{"formula": "La4Te7", "sg": "P-42m", "xc": "r2SCAN+rVV10", "bulk modulus K [GPa]": 54}
{"formula": "CrNpCl₆ (chromium neptunium chloride)", "sg": "C2/m, no. 12", "xc": "r2SCAN+U+rVV10", "minimum chromium–chlorine bond distance d_min [Å]": 2.37, "minimum neptunium–chlorine bond distance d_min [Å]": 2.67}
{"formula": "Y₆CmO₁₂", "sg": "R3̄, no. 148", "xc": "DFT-r2SCAN", "ΔEf [eV per atom]": -3.52}
{"formula": "intermetallic RhInGa", "sg": "Pnma, no. 62", "xc": "DFT-r2SCAN", "electron occupation of the 4d subshell per rhodium atom": 8.4, "Rh 4d-band center vs. EF (occupied states) [eV]": -2.59, "electron occupation of the 5s subshell per indium atom": 1.0, "In 5s-band center vs. EF (occupied states) [eV]": -5.79, "electron occupation of the 5p subshell per indium atom": 1.9, "In 5p-band center vs. EF (occupied states) [eV]": -3.82}
{"formula": "LaNi4Pd", "sg": "Cmmm", "xc": "DFT-r2SCAN", "imaginary part of the dielectric constant due to interband transitions at 3 eV": 14, "imaginary part of the dielectric constant due to interband transitions at 5 eV": 7.1}
{"formula": "Ti₅Ge (titanium germanide)", "sg": "Cmmm, no. 65", "xc": "DFT-r2SCAN", "bulk modulus K [GPa]": 115}
{"formula": "Rb₂InTiI₆ (rubidium indium titanium iodide)", "sg": "P1̄, no. 2", "xc": "r2SCAN+U+rVV10 shifted to the HSE06 gap", "refractive index n (λ → ∞)": 2.22, "electronic part of the relative permittivity (εel)": 4.92, "index of refraction at 589 nm": 2.35, "birefringence in the long-wavelength limit": 0.084, "double refraction for 589 nm light": 0.571, "absorption threshold for vertical transitions at α = 1 μm⁻¹ [eV]": 1.71}
{"formula": "Ba₃CuSb₂O₉", "sg": "Cc, no. 9", "xc": "r2SCAN+U", "cell volume per atom [A^3/atom]": 14.1}
{"formula": "K₂TcI₆ (potassium technetium iodide)", "sg": "P2₁/c, no. 14", "xc": "r2SCAN+rVV10", "electric field gradient (EFG) Vzz at potassium nuclei [×10²¹ V/m²]": 0.45, "EFG asymmetry (K)": 0.95, "abs(CQ) for K [MHz]": 0.655, "highest ν_NQR(K) [MHz]": 0.373, "electric field gradient (EFG) Vzz at technetium nuclei [×10²¹ V/m²]": -0.59, "EFG asymmetry (Tc)": 0.49}
{"formula": "HgZnS₂ (mercury zinc sulfide)", "sg": "I4̄2d, no. 122", "xc": "DFT-HSE06", "calculated smallest direct gap [eV]": 1.62, "calculated band gap with SOC [eV]": 1.62, "calculated minimum vertical band gap in the presence of SOC [eV]": 1.62}
{"formula": "intermetallic IrPd₂Al₃", "sg": "P4/mmm, no. 123", "xc": "DFT-r2SCAN", "wavelength of the dip in reflectivity [nm]": 460, "reflectance at the dip [%]": 31}
{"formula": "NiPtAu", "sg": "I4mm", "xc": "DFT-r2SCAN", "cell volume per atom [A^3/atom]": 14.6}